GeIrO4 (space group Cmmm, #65), Ir-193 Mossbauer data
functional: DFT (r2SCAN)
Ir Mössbauer ΔEQ: -3.13 mm/s
principal EFG component Vzz at the Ir site: -20.0 ×10²¹ V/m²
electric field gradient asymmetry η at the iridium nucleus: 0.32